First-principles data

- C₂₆H₂₆Br₂N₂S₃ [P1̄]: r²SCAN+D3(BJ) electron band mass 1.80 m_e
- MgZn₅S₄Se₂ [P3m1], pressure: 4 GPa: GW (G0W0 from HSE06) computed direct band gap 3.500 eV
- Pb₃Cd₂S₅ [R3m]: r²SCAN+rVV10 formation energy from the elements -0.71 eV per atom
- Cd5Mg2Se7 [R3m]: PET-MAD-S 1.6 (machine-learned potential) cell volume per atom 28.1 Å³ per atom
- α-Cd3P2 [P42/nmc]: HSE06 computed direct band gap 0.757 eV [experiment: band gap 0.5 eV (tetragonal, approximate value)]
- VCo₃B₂ [P6/mmm]: PBEsol+SOC average DOS within approximately ±0.2 eV of the Fermi level 0.829 states/eV per atom
- Mo2FeB2 [P4/mbm], +2.4% biaxial strain in the (110) plane: WC computed bandgap energy 0.00 eV
- Pt₂Si [P6₃/mmc]: AM05 average DOS within approximately ±0.2 eV of the Fermi level 0.422 states/eV per atom